Formula & Case & Functional & Remark & Mean polar angle of the tail axes w.r.t. the surface normal [deg] \\
\hline
clean Cu(111) single-crystal surface & ordered monolayer of the alkyne C6H10 (R-C≡CH → RCC* + ½ H2, R = butyl), 2-molecule cell, 5.21 molecules/nm² & rev-vdW-DF2 & this kind of calculation missed its lab check; such tilts were far too large & 30 \\